Computed values

- one Br atom on free-standing graphene with a six-atom hole (one ring) whose 6 rim atoms are replaced by O: HSE06-D3(BJ) on r2SCAN+rVV10 geometries (remark: r2SCAN+rVV10 missed the one such barrier measured; partly strain, at r2SCAN+rVV10's lattice constant) relative energy of the penetration transition state, pristine-sheet adatom reference 1.03 eV
- single In atom on unsupported 1H-phase WSe2 monolayer with one substitutional O at an upper-face Se site: r2SCAN+rVV10 (remark: this method missed its lab check) energy at the most stable site relative to an adatom on the pristine sheet -0.42 eV